{"formula": "rhombohedral LiAsF₆", "sg": "R3̄, No. 148", "case": "Sb dopant on an As site (SbAs), on 1 of 4 sublattice sites", "xc": "r²SCAN", "unit-cell edge length a [Å]": 4.926, "lattice parameter c [Å]": 13.21, "mean distance between the dopant and its 6 nearest neighbours [Å]": 1.890, "relative change in mean atomic volume [%]": 3.125}